Simulation summary

1. stishovite (SiO2), (0 0 1) surface: r²SCAN specific surface energy 2.63 J/m^2; vs measured: SiO2 (phase not stated): mean surface energy = 0.3 J/m²
2. Sn2PdCs6(0001) surface (space group R-3m): r²SCAN specific surface energy 0.12 J/m^2
3. Ga2Cu3Ca(11-21) surface (space group P6/mmm): r2SCAN+rVV10 specific surface energy 1.25 J/m^2
4. Tl8Ba(1 1 -1) surface (space group I4/mmm): r2SCAN+rVV10 specific surface energy 0.53 J/m^2
5. ScGe(1 1 1) surface (space group Cmcm): r²SCAN specific surface energy 1.07 J/m^2
6. LaNiZn (space group P-62m), (10-10) surface, no spin: r²SCAN specific surface energy 1.05 J/m^2
7. Zr3Si2(2 1 1) surface (space group P4/mbm): r2SCAN+rVV10 specific surface energy 2.20 J/m^2
8. Ir2Bi5O12(1 1 -2) surface (space group C2/m): r²SCAN (remark: perhaps lowered by a distortion) specific surface energy 0.41 J/m^2
9. Cr(3 1 0) surface (space group Im-3m): r²SCAN specific surface energy 2.67 J/m^2; vs measured: Cr (Im-3m): mean surface energy = 2.3 J/m² (solid-vapor, at the melting point)
10. CaSr2P2(1 0 1) surface (space group Pnma): r²SCAN specific surface energy 0.49 J/m^2
11. GaZnMn2(1 0 0) surface (space group P4/mmm): r²SCAN specific surface energy 1.48 J/m^2
12. Ga2TeSe2 (space group I41md), (211) surface: r2SCAN+rVV10 (remark: may be polar) specific surface energy 0.62 J/m^2
13. MnV6Si(3 1 2) surface (space group Pm-3): r²SCAN specific surface energy 2.84 J/m^2
14. antiperovskite PdFe3N(2 1 1) surface: r²SCAN specific surface energy 1.99 J/m^2
15. MoLuO4(0 1 0) surface (space group P-1): r²SCAN specific surface energy 0.99 J/m^2
16. CaBaTe4(1 1 2) surface (space group P4/nbm): r2SCAN+rVV10 specific surface energy 0.51 J/m^2